Computed values

Calculations on the (10$\bar{1}$0) facet of Hf$_{3}$RhPd$_{2}$Al$_{3}$ intermetallic [No. 189] (12.4 Å thick film) with r²SCAN yield a calculated bandgap of 0.00 eV.

Calculations on a sheet of AmOBr with HSE yield a maximum spin magnetic moment on a single atom of 5.359 μ_B.

Calculations on a neutral Fe-on-Nb antisite in NbFeCo4 [F-43m] (24-atom cell) with r²SCAN yield a density of states N(E) averaged over approximately E$_{F}$ ± 0.4 eV of 1.012 states/eV per atom, a spin polarization near E$_{F}$ of -56.86 %, a total magnetic moment per cell of 40.04 μ_B and a maximum spin magnetic moment on a single atom of 3.194 μ_B.

With HSE, we obtain for BaPdInGa intermetallic [No. 160] a density of states N(E) averaged over approximately E$_{F}$ ± 0.2 eV of 0.623 states/eV per atom and an avg. Fermi velocity v$_{F}$ of 5.054 10⁵ m/s.

With r²SCAN, we obtain for the (110) surface of ZrGe [Pnma] (5.1 Å film) a work function Φ of 4.04 eV.

With HSE12s, we obtain for a slab cut parallel to the (100) plane of SrRhZn intermetallic (slab thickness of about 9 Å, indexed in the ordered cell, Rh atoms nearest the surface replaced with Ru) a calculated bandgap of 0.00 eV.

With HSE03, we obtain for a slab cut parallel to the (110) plane of MgMnAu$_{2}$ intermetallic (~9 Å thick, outermost Mg replaced by Al) a net magnetic moment μ of 1.15 μB per atom.

Calculations on a two-dimensional crystal of HfSeTe [No. 6] (2-layer stack) with LDA yield a density of states N(E) averaged over approximately E$_{F}$ ± 0.2 eV of 0.129 states/eV per atom.

Calculations on manganese ruthenium bismuth phosphide (MnRuBi$_{3}$P) [No. 6] with GGA-PBEsol (remark: not the ground state) yield a mean atomic volume of 21.3 Å³/atom.

Calculations on the Si$_\text{As}$ defect in Ga$_{4}$NP$_{2}$As [No. 115] (site fraction 1/4) with HSE yield a calculated HOMO-LUMO energy gap ΔE$_{HL}$ of 0.000 eV and a maximum spin magnetic moment on a single atom of 0.169 μ_B.

With r²SCAN, we obtain for Hf$_{6}$NiGa$_{2}$ intermetallic [No. 189] a heat of formation of -0.43 eV per atom.

Calculations on the (10$\bar{1}$0) facet of Hf$_{3}$Ir$_{2}$RhAl$_{3}$ intermetallic [No. 189] (12.4 Å thick film) with r²SCAN yield a density of states N(E) averaged over approximately E$_{F}$ ± 0.2 eV of 0.589 states/eV per atom.